Simulation summary

KS2Sc in No. 166; G0W0 with the Bethe-Salpeter equation (from r2SCAN); lowest G₀W₀-BSE excitation energy at Q = 0 3.88 eV; theoretical electron–hole binding energy counted in the optical gap E_opt 0.54 eV
B2F2O3Sr in No. 19; G0W0 with the Bethe-Salpeter equation (from r2SCAN); lowest G₀W₀-BSE excitation energy at Q = 0 10.52 eV; theoretical electron–hole binding energy counted in the optical gap E_opt 0.88 eV
chalcopyrite silver gallium sulfide in No. 122; G0W0 with the Wannier-Mott model (from r2SCAN); lowest G₀W₀-BSE excitation energy at Q = 0 2.34 eV
LiF·2H2O in No. 122; G0W0 with the Bethe-Salpeter equation (from r2SCAN); lowest G₀W₀-BSE excitation energy at Q = 0 9.25 eV; theoretical electron–hole binding energy counted in the optical gap E_opt 1.88 eV
magnesium alanate in No. 3; G0W0 with the Bethe-Salpeter equation (from r2SCAN); lowest G₀W₀-BSE excitation energy at Q = 0 5.83 eV; theoretical electron–hole binding energy counted in the optical gap E_opt 0.43 eV
CALYO in No. 107; G0W0 with the Bethe-Salpeter equation (from r2SCAN); lowest G₀W₀-BSE excitation energy at Q = 0 6.21 eV; theoretical electron–hole binding energy counted in the optical gap E_opt 0.49 eV
O2RbY in No. 166; G0W0 with the Bethe-Salpeter equation (from r2SCAN); lowest G₀W₀-BSE excitation energy at Q = 0 5.60 eV; theoretical electron–hole binding energy counted in the optical gap E_opt 0.58 eV
Ga4O9Sr3 in No. 2; G0W0 with the Wannier-Mott model (from r2SCAN); lowest G₀W₀-BSE excitation energy at Q = 0 5.09 eV
BaBiIO2 in No. 63; G0W0 with the Bethe-Salpeter equation (from r2SCAN); lowest G₀W₀-BSE excitation energy at Q = 0 4.05 eV; theoretical electron–hole binding energy counted in the optical gap E_opt 0.70 eV
zirconium nitride chloride in No. 198; G0W0 with the Bethe-Salpeter equation (from r2SCAN); lowest G₀W₀-BSE excitation energy at Q = 0 3.72 eV; theoretical electron–hole binding energy counted in the optical gap E_opt 0.39 eV
Cl7CsNa2Pb2 in No. 123; G0W0 with the Wannier-Mott model (from r2SCAN); lowest G₀W₀-BSE excitation energy at Q = 0 3.82 eV
O3Rb2Sn2 in No. 199; G0W0 with the Wannier-Mott model (from r2SCAN); lowest G₀W₀-BSE excitation energy at Q = 0 2.72 eV